First-principles data

According to r2SCAN+rVV10, the reaction Ni(CH3COO)* + CH3COOH(g) → Ni(CH3COO)2* + 0.5 H2(g) at the added Ni atom (originally bonded to 3 Ni) on Ni(111) with a single adatom (simulation cell with a 1.30 nm² cross-section parallel to the surface) (remark: not checked against measurements) has a ligand-uptake reaction energy of -1.45 eV.
At the rev-vdW-DF2//r2SCAN+rVV10 level, the reaction Al* + DME(g) → Al(DME)* (DME = 1,2-dimethoxyethane) at a top Al atom (originally bonded to 3 F and 3 O) on fluorinated α-Al2O3 (0001) surface with an F coverage of 10.2 nm⁻² (after surface restructuring, in a cell of 1.37 nm²) (remark: not checked against measurements; a state may be metastable; the surface has many rebuilt forms, and lower ones may exist) shows a ligand-uptake reaction energy of -2.15 eV.